{"formula": "amorphous InGaZnO4 with a low mass density of 4.75 g cm⁻³", "case": "O atom (bonded to 1 In and 2 Zn; 2.84 Å from the defect) at interstitial H (charge -1; as H on metal; nearest metals Zn at 1.7 Å, In at 1.9 Å, In at 3.4 Å, Zn at 3.5 Å and Ga at 3.5 Å)", "xc": "r2SCAN", "remark": "such values missed their lab check; a learned potential made the glass; usually not the lowest form at this charge; includes a lasting rearrangement of the glass", "quadrupole coupling C_Q of ¹⁷O [MHz]": 4.21, "field-gradient asymmetry η": 0.33}